DFT results

[SevenNet-l3i5+D3(BJ) (machine-learned potential)] TiPbBa2O6 (Fm-3m, No. 225): Voigt–Reuss–Hill shear modulus = 79.49 GPa, modulus of elasticity (Hill average) = 200.9 GPa, c11 = 245.2 GPa, c12 = 90.08 GPa, c44 = 80.79 GPa, ν (Hill average) = 0.264
[r2SCAN+D3(BJ)] cubic distrontium silicide: Voigt–Reuss–Hill shear modulus = 20.12 GPa, modulus of elasticity (Hill average) = 50.07 GPa, c11 = 72.03 GPa, c12 = 12.98 GPa, c44 = 15.49 GPa